Computed values

Q: What does r²SCAN give for a Zn atom (bonded to 4 O; 3.53 Å from the defect) at interstitial H (charge -1; as H on metal; nearest metals Ga at 1.6 Å, Ga at 2.0 Å, In at 2.6 Å, Zn at 3.5 Å and Zn at 3.5 Å) in InGaZnO4 (amorphous, quench rate = 270 K/ps) (remark: not checked against measurements; a learned potential made the glass; usually not the lowest form at this charge; without the cell's charged background, about 0.2 eV higher per unit of positive charge; with the core hole its sign may differ)?
A: The Zn 1s BE shift (initial state only) vs. mean Zn BE of the defect-free film is -0.04 eV and the initial-state contribution to the Zn 1s binding energy shift, referenced to the same atom with no defect present is 0.02 eV.